Crystal & Space group & Case & Functional & Result \\
\hline
hexagonal Mg$_{19}$N$_{10}$S$_{2}$Si & P6$_{3}$/mmc & - & r2SCAN & elastic shear modulus 61 GPa; Young modulus 151 GPa \\
Li4NbO5 & P-1 & start: HSE06 & G0W0@HSE06 & QP energy gap E$_{g}$ from HSE06-based G0W0 3.24 eV; minimum direct quasiparticle gap within a single spin channel (G_0W_0, HSE06 starting point) 3.29 eV; CBM spin splitting ΔE$_{CBM}$ (G₀W₀/HSE06) 3.80 eV; VBM spin splitting (G0W0, HSE06 starting point) 0.22 eV \\
LiSr3Ni2N3 & Cccm & - & r2SCAN & density 4.61 g/cm³; energy relative to competing phases 13 meV per atom; E$_{coh}$ per atom 4.03 eV atom⁻¹ \\
cubic Cu$_{3}$Nb$_{2}$O$_{12}$Tc$_{2}$ & Pn$\bar{3}$ & - & r2SCAN+U & heat of formation -1.93 eV atom⁻¹ \\
monoclinic MnRu$_{2}$Se$_{5}$ & P2$_{1}$ & - & r2SCAN+rVV10 & density 7.08 g/cm³; energy relative to competing phases 49 meV per atom; E$_{coh}$ per atom 4.39 eV atom⁻¹ \\
orthorhombic CoInZn$_{2}$ & Cmcm & - & r2SCAN & mean atomic volume 16.0 Å³/atom \\
orthorhombic Ca$_{2}$HNNiPd & Pmmm & - & r2SCAN & heat of formation -0.69 eV atom⁻¹ \\
orthorhombic CPt$_{3}$ & Pnma & - & r2SCAN & net magnetic moment μ 0.00 μ_B/atom \\
monoclinic GeO$_{4}$Ru & P2$_{1}$/c & - & r2SCAN & density 6.61 g/cm³; E$_{coh}$ per atom 5.09 eV atom⁻¹ \\
NbVS3 & P-1 & - & r2SCAN+rVV10 & density 4.51 g/cm³; energy relative to competing phases 104 meV per atom; E$_{coh}$ per atom 5.46 eV atom⁻¹; total DOS at the Fermi energy 0.37 per eV per atom \\
orthorhombic Fe$_{2}$O$_{3}$ & Cmc2$_{1}$ & - & r2SCAN+U & energy lowering from the trial's own spin structure to the most stable one found, whether collinear or non-collinear 11.9 meV per magnetic atom; stabilisation energy of non-collinear magnetic order at fixed crystal structure 9.6 meV per magnetic atom; relative spin angle θ for the closest neighbors that are not collinear 108 °; noncollinear (NCL) energy gain ΔE vs. the lowest collinear (CL) state 11.9 meV per magnetic atom; energy gain of noncoplanar order over the lowest coplanar or collinear state 0.0 meV per magnetic atom; energy of the FM state above the lowest magnetic order (collinear or noncollinear) 346 meV per magnetic atom \\
monoclinic Cr$_{2}$FeNaO$_{8}$ & C2/m & - & r2SCAN+U & compression modulus 42 GPa \\
breithauptite (NiSb) & P63/mmc & (21-30) surface, no spin & r2SCAN & specific surface energy 0.96 J/m^2 \\
triclinic Hg$_{4}$O$_{4}$Si & P1 & - & r2SCAN+rVV10 & heat of formation -1.21 eV atom⁻¹ \\
Nb3O2Br2F9 & P-1 & - & HSE06 & calculated E$_{gap}$ 2.28 eV \\
monoclinic In$_{3}$NiO$_{6}$ & P2$_{1}$/c & - & r2SCAN+U & mean atomic volume 11.4 Å³/atom \\